DFT results

Calculations on boron trapped by the cobalt vacancy in cubic CoAl (cobalt aluminide) (space group Pm3̄m) (B with 8 Al and 6 Co neighbors) with r²SCAN (remark: run without spin, though r2SCAN would give the crystal moments) yield a shortest B-Al interatomic distance of 2.41 angstrom, a shortest B-Co interatomic distance of 2.84 angstrom and a distance from B to the nearest ideal Co lattice site (vacant) of 0.00 angstrom. With ωB97M-V//ωB97X-D3(BJ), we obtain for gaseous CoF2(NH2) (name: amidodifluorocobalt) (remark: a ground state's spin is unsure) a positive-ion energy change on relaxing from the neutral's geometry of -0.38 eV. Calculations on the reaction Sc* + F* + HI(g) → ScI* + HF(g) at a top Sc atom (originally bonded to 5 F) on five-coordinate site of ScF₃(100) (A = 1.62 nm² per surface cell) with RPBE//r²SCAN+rVV10 (remark: not checked against measurements) yield a reaction energy for uptake of the ligand of 0.36 eV. Calculations on a gain peak (mostly the Si-H stretch of SiH2 bonded to two O) in the infrared difference spectrum (after less before, reacting groups only, field normal to the surface, 20 cm-1 line width) of the step O-H* + O-SiH3* → (O)2SiH2* + H2 (earlier: SiH3(NiPr2) binds at O-H and loses NiPr2 as HNiPr2) on amorphous SiO₂ with 4.1 OH/nm² (A_cell = 1.5 nm²) with r²SCAN+rVV10 (remark: not checked against measurements; one small patch, and a learned potential made the glass; the product may have lower forms) yield an infrared intensity per cell of a single line as high as the gain peak of 72 km/mol. With transition-state theory on optB88-vdW//r²SCAN+rVV10, we obtain for MoCl5 adsorbed on a full inhibitor layer of trimethoxy(propyl)silane (bound by Si(nPr)(OMe)3 → SiC5H13O2* + CH2O* + ½ H2; 2.0 per nm²) on bare molybdenum(110) (1.54 nm² supercell, gas pressure 10 Pa) (remark: not checked against measurements; the adsorbed precursor is ionized, so this holds only at about one per cell; with estimated vibrations) a lg θeq for molecular adsorption at 400 °C, with no reactions considered of 0.0. Calculations on ruthenium on the silver sublattice at the γus configuration for (111) slip by 1/6[112̄] in cubic Ag (silver) (space group Fm3̄m) with r²SCAN yield a μ(Ru) at the nearest site to the fault plane of 1.64 Bohr magnetons and a m_Ru away from the fault (bulk-like site) of 1.62 Bohr magnetons. With r²SCAN, we obtain for the 11 O atoms (those within 4 Å of the defect) at an O vacancy holding one H (charge +1; as H on metal; the missing O was bonded to 1 Ga and 2 Zn; nearest metals Zn at 1.8 Å, Zn at 2.6 Å, Ga at 3.5 Å, Zn at 3.6 Å and Zn at 3.6 Å) in InGaZnO₄ (amorphous) (remark: not checked against measurements; a learned potential made the glass; includes a lasting rearrangement of the glass; without the cell's charged background, about 0.2 eV higher per unit of positive charge) a mean initial-state chemical shift in O 1s binding energy with respect to the same sites in the defect-free host of 0.03 eV. Calculations on nitrogen trapped by the silicon vacancy in orthorhombic TiSi (titanium monosilicide) (space group Pnma) (relative to the defect-free crystal, N adjacent to 5 Ti, NH₃ as N source and H₂ as by-product, pure Si as reservoir for the removed Si) with r²SCAN+rVV10 on rescaled r²SCAN geometries (remark: not checked against measurements) yield a solution energy without ZPE correction of 1.64 eV and a solution energy E_sol with r²SCAN ZPE of 1.20 eV.